| formula | system | theory | remark | result |
|---|---|---|---|---|
| AlMe2(OiPr) adsorbed on Si0.5Ge0.5(100)-(2×1), with one Cl on each dimer atom | coverage 0.82 per nm², intact | r2SCAN+rVV10 | one random arrangement of the alloy; at best metastable, as a reacted form is lower in r2SCAN+rVV10 | substrate deformation energy E_def,sub 0.01 eV; distortion energy of the adsorbate, E_dist,ads 0.06 eV; interaction energy of the deformed adsorbate and surface -0.58 eV; nonlocal dispersion component of E_ads -0.34 eV |
| near-interface Si dangling bond backed by three N, Si3N4 on the polar faces of Al0.25Ga0.75N | 1.0 Å into the amorphous Si3N4 from interface 2, the N face, (000-1), of Al0.25Ga0.75N against Si3N4, total charge 0, reaction: Si• + H2O → Si-OH + H | r2SCAN+rVV10 | one path at one site in one model; the released atom ends up bonded, not free; not checked against measurements | EIS − E(DB⁰) − E(H2O, gas) -0.49 eV; transition-state energy relative to the isolated neutral dangling bond and gas-phase H2O 0.62 eV; relative energy of the final state (zero: separated neutral dangling bond and H2O gas molecule) -0.17 eV |
| bare Ru(0001) | tetrakis(dimethylamido)hafnium adsorbed on a full inhibitor layer of 1-hexyne (bound by BuCCH → C6H9* + ½ H2; 6.3 per nm²), 1.57 nm² cell | transition-state theory on optB88-vdW//r2SCAN+rVV10 | not checked against measurements; with estimated vibrations | log10 of the rate constant for non-dissociative desorption in s⁻¹ at 150 °C 10.7; log10 of the rate constant for non-dissociative desorption in s⁻¹ at 250 °C 12.4 |
| *BH3 + *I → *BH2 + *HI on Mo(321) | - | rev-vdW-DF2 | not checked against measurements | reaction energy at infinite separation of the adsorbed species 1.83 eV |
| Langmuir–Hinshelwood reaction between Si2H6* and I* giving SiH3SiH2* and HI* on Si-terminated TiSi(210) (axis convention b < c < a) | - | harmonic transition-state theory on rev-vdW-DF2 | this method missed its lab check on barriers; an adsorbate has partly split; the barrier may be far too high, as the path may not begin at the reactant's lowest pose; only an estimate, as no saddle converged | log10 k_fwd (s⁻¹ per site, unit coverages) at 200 °C -6.1; log10 k_fwd (s⁻¹ per site, unit coverages) at 300 °C -2.5; log10 k_fwd (s⁻¹ per site, unit coverages) at 400 °C 0.1 |
| clean (001)-oriented C54 TiSi2 surface | N atom (bonded to 2 H and C, and to Ti of the surface) of intact adsorbed aniline, coverage 0.64 per nm² | r2SCAN+rVV10 | the thin slab distorts; the surface is metastable, as it has a lower form; a bond of the surface opens | nitrogen–hydrogen bond length 1.02 Å; nitrogen–carbon bond length 1.43 Å; d(N–Ti_surf) 2.30 Å; Δz above the uppermost heavy atom of the adsorbate-free surface 2.3 Å |
| MoHCp2 adsorbed on Mo/N-terminated β-Mo2N(001) | - | optB88-vdW//rev-vdW-DF2 | the same calculation in rev-vdW-DF2 missed its lab check | formation energy relative to Mo(s), CH4(g) and H2(g) 8.66 eV |
| overlayer of N(CH3)2 on Si-terminated CoSi2(111) | 1.12 nm² cell | rev-vdW-DF2 | not checked against measurements; the surface itself rearranges; at best metastable in rev-vdW-DF2; a forced packing, past saturation | average formation energy ΔE_form per adsorbed species at 7.2 adsorbates/nm², with gaseous CH4, NH3 and H2 as references 2.47 eV |
| amorphous oxide of Ga and Zn in the atomic ratio 1:1 | Zn atom (neighbours O at 1.88, 1.99, 2.04 and 2.13 Å; nearest metal Zn at 2.75 Å; 5.11 Å from the defect) at an O vacancy (charge +1; the missing O was bonded to 2 Ga and 1 Zn; nearest metals Zn at 1.9 Å, Ga at 2.1 Å, Ga at 2.3 Å, Ga at 3.2 Å and Zn at 3.2 Å) | LAK on r2SCAN geometries | not checked against measurements; a learned potential made the glass; it may ionize in a larger cell; the isotropic part lacks core polarization; this form is never the stable one in HSE06 | isotropic ⁶⁷Zn hyperfine coupling constant 22.1 MHz; principal ⁶⁷Zn hyperfine coupling constant of smallest magnitude 21.1 MHz; ⁶⁷Zn hyperfine principal value (intermediate in magnitude) 21.8 MHz; ⁶⁷Zn hyperfine tensor eigenvalue of greatest magnitude 23.2 MHz |
| gas-phase ligand exchange Ru(EtCp)(dmpd) + Al(CH3)3 → Ru(EtCp)(CH3) + Al(dmpd)(CH3)2 | dmpd: 2,4-dimethylpentadienyl | ωB97X-D3(BJ) | - | newly formed Ru–C bond distance in product 1 2.06 Å; MBO(Ru–C) for the new bond in the first product 0.93; Hirshfeld partial charge on the Ru atom of the first product 0.36 e; distance between the newly bonded Al and C atoms in the second product 1.99 Å; Mayer bond index for the Al-C bond formed in the second product 1.44; Hirshfeld charge on Al in the second product 0.46 e |
| aqueous [Cu(C3H6NO2)(H2O)] | distorted T-shaped, singlet, ligand bound by 1 amine N and 1 carboxyl O; ligand, in any protonation state: L-alaninate | B3LYP-D4/C-PCM with no outer waters | - | harmonic wavenumber of the highest-frequency mode 3813 1/cm |
| benzaldehyde adsorbed on Si(100)-(2×1), with one OH and one H on each dimer, and every OH on the same side of the row | coverage 0.85 per nm², intact | ωB97M-V//r2SCAN+rVV10 | not checked against measurements; at best metastable, as a reacted form is lower in r2SCAN+rVV10 | ΔE_ads (negative means binding) -0.87 eV |